Relaxed structures from a DFT study of these cases:
- W on Ga's site with added H near the interface of amorphous Al2O3 on β-Ga2O3(-201)
- W on Ga's site near the interface of amorphous Al2O3 on β-Ga2O3(-201)

They can include metastable forms and reference structures, such as a clean host or a free molecule. Learned potentials proposed many of the starting structures, and made any amorphous part.

A periodic cell (Al48Ga59HO162W, charge +4), relaxed in r2SCAN:
271
Lattice="10.5862 0 0 0.3246 10.5813 0 0 0 25.3893" pbc="T T T"
Al 0.45 9.932 0.027
Ga 5.966 8.673 0.132
Ga 3.678 6.645 0.213
Ga 7.822 0.139 0.42
Ga 9.88 2.251 0.35
Ga 1.687 4.226 0.446
O 3.373 4.849 0.826
O 5.44 6.939 0.795
O 7.597 9.072 1.045
O 0.982 2.668 1.103
O 0.394 5.508 1.077
O 4.76 9.941 1.101
O 9.583 0.465 1.183
O 3.88 1.904 1.24
O 6.209 4.01 1.154
O 8.385 6.129 1.165
O 6.647 1.424 1.263
O 2.611 7.677 1.282
O 10.482 8.483 1.306
O 1.844 10.422 1.313
O 8.83 3.373 1.428
Ga 6.462 5.874 2.006
Ga 4.343 3.751 2.077
Ga 3.212 9.264 2.145
Ga 2.082 1.59 2.225
Ga 1.037 7.17 2.221
Ga 8.692 8.012 2.174
Ga 5.074 0.78 2.4
Ga 7.275 2.889 2.464
Ga 9.392 4.934 2.466
Ga 10.845 10.101 2.62
O 4.949 5.292 3.135
O 2.778 3.191 3.183
O 7.129 7.342 3.162
O 3.323 0.368 3.293
O 5.514 2.512 3.332
O 9.902 6.702 3.256
O 7.678 4.624 3.358
O 2.062 6.034 3.449
O 4.274 8.191 3.437
O 1.493 8.816 3.396
O 0.639 1.058 3.502
O 9.269 9.428 3.465
O 6.442 10.257 3.528
O 8.313 1.771 3.622
O 10.516 3.938 3.603
Ga 3.786 6.486 3.92
Ga 1.666 4.348 4.05
Ga 5.989 8.524 3.979
Ga 7.798 0.09 4.121
Ga 10.013 2.255 4.116
Ga 3.209 0.495 5.128
Ga 9.773 6.869 5.103
Ga 5.398 2.627 5.169
Ga 7.589 4.751 5.185
Ga 1.394 8.937 5.214
O 4.886 0.961 5.76
O 7.072 3.09 5.798
O 9.271 5.218 5.78
O 0.845 7.285 5.786
O 3.056 9.431 5.799
O 1.515 4.479 5.945
O 3.675 6.588 5.871
O 8.629 8.034 5.948
O 5.868 8.69 5.89
O 7.695 0.246 5.982
O 2.093 1.685 5.984
O 9.893 2.384 5.989
O 4.257 3.81 5.976
O 6.441 5.934 5.961
O 10.815 10.144 5.982
Ga 0.513 1.12 6.936
Ga 2.699 3.225 6.941
Ga 4.882 5.367 6.904
Ga 1.924 6.218 6.925
Ga 7.07 7.48 6.913
Ga 4.119 8.318 6.907
Ga 9.241 9.579 6.931
Ga 6.273 10.453 6.934
Ga 8.134 2.006 6.973
Ga 10.327 4.129 6.96
O 9.335 0.765 7.98
O 6.588 1.404 8.025
O 0.95 2.894 7.995
O 8.786 3.537 8.042
O 3.13 5.008 7.992
O 5.292 7.098 7.968
O 2.556 7.73 8.019
O 7.467 9.207 7.975
O 4.75 9.843 7.997
O 0.403 5.636 8.068
O 1.526 0.082 8.24
O 8.075 6.444 8.244
O 10.248 8.547 8.23
O 3.715 2.203 8.271
O 5.892 4.336 8.271
Ga 3.255 0.475 8.667
Ga 5.439 2.621 8.716
Ga 7.618 4.747 8.721
Ga 9.788 6.851 8.711
Ga 1.38 8.96 8.677
Ga 9.196 0.909 9.802
Ga 0.803 3.03 9.818
Ga 3.058 5.086 9.801
Ga 5.196 7.244 9.795
Ga 7.352 9.357 9.806
O 0.29 1.366 10.431
O 9.018 9.831 10.427
O 2.494 3.464 10.474
O 4.698 5.591 10.49
O 6.856 7.692 10.468
O 3.12 0.566 10.577
O 8.053 2.109 10.626
O 5.299 2.787 10.647
O 7.554 4.9 10.647
O 9.72 7.008 10.631
O 4.029 8.39 10.646
O 1.239 9.038 10.59
O 6.193 10.564 10.601
O 10.283 4.227 10.694
O 2.066 6.104 11.108
Ga 3.542 2.233 11.482
Ga 5.876 4.495 11.516
Ga 1.338 0.261 11.581
Ga 6.512 1.494 11.611
Ga 8.722 3.607 11.63
Ga 2.438 7.975 11.62
Ga 10.065 8.748 11.607
Ga 4.676 9.942 11.584
Ga 10.751 5.797 11.686
Ga 7.908 6.644 11.69
O 2.024 1.78 12.61
O 4.081 4.057 12.612
O 10.732 10.237 12.627
O 4.732 1.21 12.672
O 6.948 3.293 12.719
O 6.322 5.99 12.746
O 8.559 8.161 12.675
O 2.871 9.603 12.655
O 7.532 0.449 12.838
O 9.13 5.445 12.782
O 0.739 7.473 12.825
O 5.738 8.949 12.841
O 9.715 2.539 12.86
O 1.216 4.595 12.973
O 3.559 6.96 13.002
W 2.898 5.257 13.137
Ga 9.234 0.842 13.352
Ga 7.429 9.365 13.449
Ga 0.814 2.809 13.472
Ga 5.335 7.328 13.503
H 5.524 4.887 14.259
Al 2.765 9.747 14.436
Al 4.657 1.208 14.474
Al 7.043 3.248 14.519
Al 9.119 5.541 14.611
Al 0.56 7.675 14.638
O 3.146 5.08 14.872
O 4.432 10.162 14.9
O 6.293 1.713 14.967
O 1.282 0.309 15.102
O 8.609 3.895 15.055
O 5.682 4.397 15.082
O 0.205 5.973 15.147
O 9.09 0.998 15.183
O 2.163 8.253 15.192
O 3.508 2.323 15.299
O 0.771 2.992 15.276
O 8.057 6.781 15.326
O 5.312 7.391 15.334
O 7.249 9.499 15.282
O 10.003 8.808 15.406
Al 1.845 1.731 16.043
Al 4.083 3.837 16.076
Al 7.268 0.681 16.156
Al 9.617 2.747 16.248
Al 6.572 6.507 16.249
Al 5.49 9.143 16.153
Al 10.528 10.411 16.174
Al 8.538 8.399 16.491
Al 1.109 5.223 16.629
O 7.917 2.318 16.984
Al 2.303 8.358 17.042
O 5.6 0.145 17.054
O 0.094 1.424 17.12
O 2.673 4.344 17.199
O 3.923 9.092 17.245
O 10.386 4.177 17.279
O 6.703 8.028 17.337
O 8.692 10.217 17.255
O 6.968 5.263 17.383
O 1.422 6.83 17.363
O 1.031 9.547 17.439
O 2.587 1.091 17.56
O 5.065 3.567 17.585
O 9.287 7.209 17.732
Al 4.061 0.167 17.961
Al 6.954 3.4 18.107
Al 1.039 0.494 18.339
Al 8.243 5.915 18.448
Al 3.765 4.181 18.656
Al 0.295 7.431 18.774
Al 7.765 0.511 18.895
Al 10.136 4.052 19.035
O 8.395 4.209 19.038
O 6.582 1.895 19.117
Al 6.586 8.245 19.178
O 4.134 5.603 19.594
O 10.626 5.731 19.574
O 2.062 7.915 19.574
O 4.335 0.461 19.685
O 7.457 6.788 19.75
O 4.877 8.365 19.695
O 7.523 9.606 19.714
O 0.47 2.83 19.848
O 9.149 0.696 19.888
O 3.428 2.97 19.885
O 10.269 8.601 19.948
O 1.168 0.16 19.982
Al 3.565 7.197 20.122
Al 5.181 2.077 20.272
Al 1.939 3.064 20.828
Al 4.39 9.729 20.828
O 5.768 3.721 20.906
Al 1.207 9.105 20.895
Al 9.038 9.592 20.927
Al 10.528 1.258 20.951
Al 4.994 5.296 21.323
Al 0.296 5.814 21.344
Al 7.958 6.483 21.449
O 1.639 4.654 21.659
O 9.217 5.221 21.842
O 4.061 6.85 21.78
O 2.896 9.401 21.775
O 8.624 8.024 21.949
O 10.585 10.231 21.939
O 5.378 1.472 21.955
O 1.582 1.815 21.957
O 0.896 7.33 21.991
O 6.368 6.221 22.082
O 5.542 9.304 22.078
O 9.496 2.204 22.237
O 8.128 10.567 22.303
O 4.251 4.377 22.719
Al 6.145 0.068 22.752
Al 5.582 3.126 22.757
Al 5.462 7.633 22.843
Al 8.875 3.716 22.915
Al 9.235 0.653 23.241
Al 2.625 4.744 23.175
O 7.169 3.689 23.466
Al 3.088 9.396 23.578
Al 1.731 1.708 23.69
Al 0.972 7.363 23.739
Al 8.611 8.27 23.711
O 6.9 7.943 24
O 3.045 0.517 24.101
O 2.043 3.396 24.155
O 2.181 6.121 24.209
O 9.859 7.022 24.236
O 4.25 8.137 24.186
O 1.507 8.945 24.263
O 0.224 1.021 24.363
O 5.251 2.41 24.398
O 9.739 4.13 24.417
O 9.389 9.724 24.407
O 6.191 10.49 24.502
O 8.249 1.671 24.674
Al 4.478 0.962 25.141
Al 6.801 2.871 25.133
Al 9.577 5.644 25.299

A periodic cell (Al48Ga59HO162W, charge +4), relaxed in r2SCAN:
271
Lattice="10.5862 0 0 0.3246 10.5813 0 0 0 25.3893" pbc="T T T"
Al 0.477 9.932 0.025
Ga 5.99 8.676 0.132
Ga 3.701 6.649 0.213
Ga 9.901 2.251 0.346
Ga 7.841 0.141 0.413
Ga 1.71 4.227 0.441
O 3.393 4.852 0.832
O 5.462 6.941 0.798
O 7.618 9.078 1.05
O 1.001 2.671 1.1
O 0.418 5.509 1.078
O 4.783 9.945 1.101
O 9.604 0.467 1.181
O 3.899 1.907 1.237
O 6.228 4.016 1.156
O 8.409 6.131 1.157
O 6.669 1.428 1.265
O 2.631 7.679 1.284
O 10.502 8.486 1.306
O 1.865 10.425 1.313
O 8.841 3.377 1.417
Ga 6.478 5.874 2.008
Ga 4.359 3.753 2.078
Ga 3.231 9.268 2.142
Ga 2.098 1.592 2.222
Ga 1.054 7.173 2.219
Ga 8.71 8.014 2.171
Ga 5.089 0.784 2.398
Ga 7.289 2.892 2.463
Ga 9.406 4.937 2.46
Ga 10.859 10.104 2.618
O 4.963 5.294 3.142
O 2.791 3.193 3.187
O 7.145 7.344 3.164
O 3.335 0.372 3.291
O 5.524 2.516 3.331
O 9.913 6.706 3.252
O 7.691 4.628 3.354
O 4.284 8.194 3.438
O 1.504 8.819 3.397
O 0.653 1.061 3.503
O 2.072 6.037 3.452
O 9.283 9.431 3.468
O 6.452 10.26 3.531
O 8.327 1.776 3.621
O 10.527 3.941 3.6
Ga 3.796 6.488 3.921
Ga 1.676 4.35 4.05
Ga 6 8.526 3.977
Ga 7.809 0.096 4.117
Ga 10.026 2.258 4.115
Ga 3.202 0.501 5.124
Ga 9.767 6.88 5.097
Ga 5.39 2.638 5.167
Ga 7.583 4.761 5.18
Ga 1.387 8.945 5.213
O 4.877 0.972 5.759
O 7.063 3.101 5.793
O 9.265 5.229 5.776
O 0.835 7.295 5.789
O 3.048 9.44 5.801
O 1.511 4.486 5.947
O 3.666 6.592 5.875
O 8.622 8.041 5.948
O 5.859 8.696 5.888
O 7.687 0.262 5.978
O 2.088 1.691 5.985
O 9.889 2.393 5.987
O 4.246 3.817 5.978
O 6.43 5.939 5.958
O 10.808 10.155 5.983
Ga 0.505 1.129 6.937
Ga 2.692 3.229 6.945
Ga 4.873 5.371 6.907
Ga 1.917 6.223 6.925
Ga 7.057 7.488 6.909
Ga 4.108 8.324 6.907
Ga 9.228 9.595 6.926
Ga 6.261 10.465 6.927
Ga 8.12 2.018 6.969
Ga 10.317 4.136 6.955
O 9.32 0.783 7.981
O 6.572 1.416 8.034
O 0.942 2.9 7.993
O 8.771 3.546 8.034
O 3.115 5.012 8.007
O 5.273 7.098 7.971
O 2.542 7.738 8.02
O 7.453 9.224 7.962
O 4.742 9.849 7.999
O 0.391 5.646 8.064
O 1.516 0.093 8.245
O 8.054 6.447 8.234
O 10.233 8.566 8.227
O 3.701 2.211 8.287
O 5.87 4.338 8.274
Ga 3.247 0.478 8.677
Ga 5.423 2.628 8.745
Ga 7.597 4.75 8.721
Ga 9.767 6.866 8.673
Ga 1.367 8.971 8.672
Ga 9.154 0.939 9.801
Ga 0.782 3.023 9.812
Ga 3.056 5.067 9.818
Ga 5.166 7.245 9.798
Ga 7.306 9.399 9.786
O 0.256 1.37 10.435
O 6.83 7.726 10.429
O 8.975 9.857 10.416
O 2.459 3.47 10.505
O 4.673 5.596 10.521
O 5.828 0.007 10.61
O 3.097 0.567 10.584
O 7.997 2.123 10.636
O 10.229 4.221 10.642
O 7.512 4.906 10.632
O 9.701 7.028 10.602
O 3.994 8.393 10.64
O 1.212 9.042 10.589
O 5.244 2.819 10.683
O 2.058 6.087 11.151
Ga 3.517 2.231 11.497
Ga 1.311 0.26 11.579
Ga 6.465 1.515 11.645
Ga 8.67 3.625 11.623
Ga 5.844 4.53 11.581
Ga 10.71 5.78 11.604
Ga 7.87 6.678 11.636
Ga 2.418 7.988 11.631
Ga 10.028 8.776 11.572
Ga 4.654 9.932 11.601
O 2 1.776 12.603
O 10.694 10.241 12.629
O 4.704 1.212 12.691
O 6.875 3.328 12.742
O 9.076 5.445 12.721
O 6.356 6.044 12.705
O 8.553 8.166 12.667
O 2.853 9.611 12.653
O 9.667 2.546 12.842
O 3.989 4.096 12.79
O 0.75 7.479 12.813
O 5.716 8.918 12.84
O 7.484 0.456 12.856
O 1.077 4.624 12.947
O 3.56 6.965 13.019
W 2.793 5.322 13.179
Ga 9.188 0.854 13.359
Ga 0.775 2.8 13.427
Ga 7.398 9.357 13.45
Ga 5.337 7.291 13.548
H 0.477 5.474 14.288
Al 2.772 9.764 14.437
Al 4.648 1.203 14.494
Al 8.892 5.569 14.514
Al 6.867 3.408 14.556
Al 0.507 7.809 14.576
O 2.575 5.267 14.937
O 4.433 10.158 14.905
O 6.246 1.803 15.009
O 8.522 3.931 15.046
O 10.622 6.022 14.978
O 1.282 0.316 15.082
O 9.069 1.009 15.185
O 0.757 2.98 15.229
O 2.115 8.284 15.173
O 3.531 2.339 15.341
O 5.634 4.556 15.278
O 7.898 6.747 15.317
O 7.226 9.509 15.281
O 5.248 7.389 15.367
O 9.917 8.803 15.409
Al 1.831 1.718 16.03
Al 6.379 6.184 16.11
Al 7.249 0.724 16.167
Al 9.625 2.761 16.218
Al 4.345 3.673 16.226
Al 5.507 9.103 16.193
Al 10.432 10.4 16.227
Al 8.411 8.347 16.489
Al 1.429 5.152 16.627
O 5.593 0.169 17.047
O 7.965 2.325 17.008
Al 2.301 8.37 17.029
O 0.091 1.425 17.107
O 10.591 4.195 17.223
O 2.945 4.348 17.235
O 8.688 10.228 17.249
O 1.448 6.805 17.283
O 3.912 9.106 17.252
O 6.696 8.048 17.35
O 1.001 9.534 17.436
O 6.923 5.241 17.469
O 2.575 1.095 17.559
O 9.294 7.187 17.694
O 5.194 3.381 17.774
Al 4.059 0.178 17.959
Al 7.056 3.361 18.19
Al 1.026 0.492 18.34
Al 8.229 5.93 18.42
Al 0.314 7.408 18.734
Al 3.916 4.152 18.756
Al 7.84 0.474 18.907
Al 10.262 4.084 18.971
O 8.522 4.229 18.981
O 6.721 1.855 19.208
Al 6.617 8.244 19.167
O 2.109 7.894 19.527
O 4.223 5.615 19.623
O 10.735 5.734 19.56
O 4.386 0.469 19.678
O 4.913 8.377 19.702
O 7.584 9.581 19.729
O 0.532 2.829 19.825
O 7.497 6.79 19.757
O 9.251 0.654 19.856
O 10.313 8.566 19.938
O 1.234 0.137 19.975
O 3.482 2.959 19.951
Al 3.612 7.205 20.125
Al 5.26 2.056 20.277
Al 1.974 3.059 20.84
Al 4.43 9.738 20.824
Al 10.586 1.24 20.949
O 5.826 3.727 20.898
Al 1.254 9.083 20.874
Al 9.092 9.562 20.929
Al 5.054 5.308 21.338
Al 0.35 5.813 21.331
Al 8.006 6.483 21.445
O 1.682 4.647 21.67
O 9.268 5.22 21.829
O 4.106 6.857 21.79
O 2.936 9.388 21.766
O 10.632 10.212 21.934
O 5.429 1.475 21.967
O 1.605 1.804 21.959
O 0.952 7.328 21.983
O 8.675 8.017 21.959
O 6.42 6.229 22.097
O 5.577 9.314 22.083
O 9.533 2.194 22.224
O 8.174 10.56 22.294
O 4.304 4.381 22.723
Al 6.193 0.066 22.754
Al 5.628 3.127 22.758
Al 5.502 7.641 22.845
Al 8.921 3.712 22.901
Al 9.275 0.646 23.233
Al 2.674 4.743 23.177
O 7.214 3.693 23.464
Al 3.122 9.396 23.571
Al 1.763 1.706 23.693
Al 1.011 7.363 23.733
Al 8.648 8.266 23.716
O 6.936 7.952 24.006
O 3.082 0.518 24.096
O 2.087 3.393 24.155
O 2.221 6.121 24.209
O 9.9 7.02 24.234
O 4.287 8.146 24.191
O 1.542 8.945 24.263
O 0.255 1.019 24.361
O 5.289 2.419 24.402
O 9.777 4.127 24.411
O 9.421 9.723 24.407
O 6.232 10.497 24.506
O 8.278 1.671 24.671
Al 4.512 0.97 25.138
Al 6.84 2.881 25.134
Al 9.606 5.642 25.294

A periodic cell (Al48Ga59HO162W, charge +4), relaxed in r2SCAN:
271
Lattice="10.5862 0 0 0.3246 10.5813 0 0 0 25.3893" pbc="T T T"
Al 0.474 9.934 0.023
Ga 5.993 8.68 0.133
Ga 3.701 6.654 0.212
Ga 7.837 0.146 0.419
Ga 9.898 2.252 0.351
Ga 1.708 4.229 0.451
O 3.394 4.857 0.82
O 5.466 6.943 0.788
O 7.62 9.08 1.046
O 1 2.67 1.098
O 0.42 5.517 1.068
O 8.415 6.14 1.148
O 4.782 9.952 1.099
O 9.603 0.469 1.176
O 3.898 1.912 1.242
O 6.225 4.02 1.156
O 6.668 1.435 1.263
O 2.631 7.687 1.276
O 10.505 8.488 1.295
O 1.864 10.428 1.307
O 8.838 3.38 1.412
Ga 6.478 5.879 2.006
Ga 4.359 3.759 2.077
Ga 3.231 9.272 2.144
Ga 2.1 1.596 2.225
Ga 1.058 7.178 2.216
Ga 8.714 8.015 2.169
Ga 5.09 0.789 2.406
Ga 7.291 2.896 2.468
Ga 9.408 4.942 2.453
Ga 10.863 10.107 2.616
O 4.964 5.3 3.134
O 2.79 3.202 3.176
O 9.919 6.708 3.247
O 7.148 7.347 3.156
O 3.338 0.374 3.292
O 5.529 2.519 3.332
O 7.695 4.634 3.35
O 2.079 6.04 3.442
O 4.293 8.195 3.43
O 1.51 8.823 3.392
O 0.655 1.065 3.496
O 9.288 9.433 3.458
O 6.461 10.26 3.524
O 8.334 1.776 3.614
O 10.531 3.943 3.588
Ga 3.801 6.493 3.922
Ga 1.677 4.357 4.047
Ga 6.007 8.527 3.978
Ga 7.817 0.095 4.117
Ga 10.031 2.262 4.115
Ga 3.217 0.498 5.129
Ga 9.781 6.876 5.096
Ga 5.407 2.634 5.17
Ga 7.598 4.759 5.18
Ga 1.402 8.943 5.211
O 4.896 0.965 5.752
O 7.083 3.096 5.787
O 9.283 5.223 5.768
O 0.854 7.289 5.777
O 3.066 9.433 5.793
O 1.522 4.484 5.939
O 3.682 6.593 5.869
O 8.635 8.041 5.939
O 5.876 8.694 5.886
O 7.705 0.255 5.976
O 2.099 1.689 5.979
O 9.904 2.389 5.984
O 4.262 3.816 5.97
O 6.446 5.94 5.952
O 10.823 10.15 5.977
Ga 0.52 1.125 6.937
Ga 2.706 3.228 6.938
Ga 4.89 5.37 6.903
Ga 1.929 6.223 6.922
Ga 7.077 7.484 6.909
Ga 4.125 8.323 6.909
Ga 9.247 9.585 6.927
Ga 6.28 10.459 6.928
Ga 8.141 2.012 6.969
Ga 10.333 4.134 6.957
O 9.341 0.772 7.978
O 6.592 1.411 8.018
O 0.958 2.899 7.991
O 8.791 3.542 8.03
O 3.133 5.011 7.987
O 5.295 7.098 7.968
O 2.559 7.735 8.016
O 7.475 9.217 7.963
O 4.756 9.849 7.992
O 0.408 5.642 8.061
O 1.533 0.083 8.237
O 8.081 6.443 8.229
O 10.254 8.55 8.224
O 3.72 2.205 8.267
O 5.894 4.337 8.265
Ga 3.262 0.478 8.672
Ga 5.442 2.623 8.725
Ga 7.62 4.748 8.718
Ga 9.789 6.855 8.703
Ga 1.384 8.964 8.678
Ga 9.193 0.918 9.802
Ga 0.806 3.031 9.815
Ga 3.06 5.083 9.796
Ga 5.199 7.243 9.798
Ga 7.348 9.376 9.793
O 0.291 1.368 10.425
O 6.863 7.709 10.438
O 9.018 9.837 10.418
O 2.493 3.468 10.482
O 4.689 5.592 10.503
O 3.117 0.566 10.579
O 8.045 2.113 10.624
O 5.291 2.786 10.646
O 7.557 4.898 10.63
O 9.716 7.01 10.622
O 4.027 8.396 10.637
O 1.239 9.039 10.593
O 6.19 10.573 10.6
O 10.278 4.228 10.676
O 2.064 6.109 11.104
Ga 3.546 2.231 11.492
Ga 5.881 4.507 11.54
Ga 1.33 0.262 11.582
Ga 6.505 1.507 11.619
Ga 8.713 3.615 11.625
Ga 2.446 7.976 11.615
Ga 10.061 8.758 11.604
Ga 4.678 9.945 11.586
Ga 10.747 5.792 11.675
Ga 7.914 6.657 11.661
O 2.02 1.769 12.616
O 4.093 4.006 12.639
O 10.719 10.247 12.629
O 4.722 1.19 12.682
O 6.921 3.309 12.708
O 6.368 6.032 12.673
O 8.561 8.166 12.673
O 2.866 9.601 12.659
O 7.516 0.453 12.839
O 9.139 5.429 12.771
O 0.711 7.473 12.821
O 5.719 8.934 12.841
O 9.7 2.542 12.851
O 1.215 4.585 12.938
O 3.564 6.948 12.992
W 2.91 5.227 13.1
Ga 9.214 0.852 13.363
Ga 0.801 2.813 13.448
Ga 7.408 9.365 13.426
Ga 5.354 7.29 13.489
Al 2.781 9.79 14.432
Al 4.653 1.21 14.493
Al 6.89 3.38 14.514
Al 9.096 5.5 14.594
Al 0.471 7.654 14.616
O 3.033 5.129 14.85
O 4.428 10.157 14.929
O 6.271 1.771 14.968
O 1.265 0.258 15.128
O 8.537 3.882 15.062
H 2.869 7.492 15.06
O 2.187 8.183 15.091
O 9.066 0.979 15.191
O 5.652 4.533 15.18
O 10.759 5.969 15.162
O 3.496 2.343 15.296
O 0.736 2.962 15.251
O 7.948 6.682 15.284
O 5.245 7.367 15.331
O 7.236 9.481 15.263
O 9.968 8.762 15.444
Al 1.819 1.719 16.021
Al 6.391 6.084 15.953
Al 7.257 0.701 16.136
Al 4.142 3.851 16.07
Al 9.585 2.736 16.225
Al 5.5 9.091 16.215
Al 10.447 10.374 16.251
Al 8.37 8.33 16.429
Al 1.12 5.259 16.65
O 5.593 0.175 17.029
O 7.92 2.285 17.027
O 0.059 1.439 17.113
O 2.722 4.441 17.198
O 8.687 10.214 17.24
O 10.405 4.181 17.267
O 6.684 8.096 17.344
O 3.907 9.124 17.314
O 6.824 5.226 17.407
O 1.341 6.894 17.421
O 1.021 9.597 17.5
O 2.565 1.145 17.563
O 5.031 3.464 17.636
O 9.153 7.139 17.678
Al 2.319 8.41 17.712
Al 4.064 0.238 17.942
Al 6.914 3.362 18.107
Al 1.006 0.585 18.358
Al 8.072 5.895 18.406
Al 3.775 4.191 18.668
Al 10.615 7.352 18.693
Al 7.804 0.533 18.867
Al 10.108 4.066 19.013
O 8.366 4.223 19.006
Al 6.633 8.289 19.145
O 6.604 1.882 19.155
O 2.296 8.065 19.5
O 4.177 5.61 19.616
O 10.623 5.735 19.573
O 4.341 0.488 19.677
O 4.964 8.39 19.738
O 7.586 9.626 19.715
O 0.467 2.852 19.838
O 7.456 6.811 19.755
O 9.204 0.7 19.853
O 3.429 2.997 19.912
O 10.336 8.578 19.906
O 1.204 0.19 19.987
Al 3.694 7.216 20.16
Al 5.193 2.084 20.282
Al 1.935 3.086 20.83
Al 4.428 9.761 20.831
O 5.794 3.718 20.923
Al 1.251 9.14 20.883
Al 9.067 9.605 20.911
Al 10.545 1.275 20.956
Al 5.032 5.288 21.348
Al 0.313 5.83 21.338
Al 7.979 6.492 21.439
O 1.649 4.671 21.664
O 9.238 5.231 21.836
O 4.101 6.85 21.816
O 2.929 9.418 21.776
O 0.961 7.354 21.94
O 8.669 8.03 21.926
O 10.605 10.226 21.916
O 5.389 1.471 21.964
O 1.581 1.836 21.961
O 6.403 6.222 22.099
O 5.562 9.321 22.098
O 9.505 2.207 22.231
O 8.156 10.572 22.297
O 4.273 4.375 22.732
Al 6.175 0.078 22.76
Al 5.604 3.122 22.768
Al 8.894 3.725 22.914
Al 5.503 7.645 22.855
Al 9.253 0.66 23.245
Al 2.647 4.751 23.177
O 7.19 3.694 23.471
Al 3.127 9.413 23.579
Al 1.753 1.719 23.693
Al 1.016 7.382 23.704
Al 8.649 8.279 23.692
O 6.942 7.956 23.997
O 3.074 0.534 24.101
O 2.062 3.407 24.157
O 2.214 6.142 24.191
O 9.906 7.03 24.201
O 4.286 8.155 24.195
O 1.538 8.96 24.247
O 0.245 1.026 24.354
O 5.28 2.413 24.408
O 9.764 4.143 24.407
O 9.419 9.727 24.398
O 6.227 10.499 24.511
O 8.272 1.673 24.67
Al 6.829 2.882 25.142
Al 4.505 0.968 25.151
Al 9.612 5.662 25.284
